- K3TlF4 (Pm-3m): HSE06 E_f -2.51 eV atom⁻¹
- CsNbB2O6 (Cm): r2SCAN maximum electromechanical coupling coefficient k_t² 30.0 %, highest longitudinal piezoelectric charge constant 32.5 pC/N, maximum longitudinal piezoelectric constant e33 1.69 C/m2, maximum e31,f 1.20 C/m2, g33,max 256.5 mV m/N, largest ratio of the squared effective piezoelectric coefficient e31,f to the absolute permittivity 12.9 GPa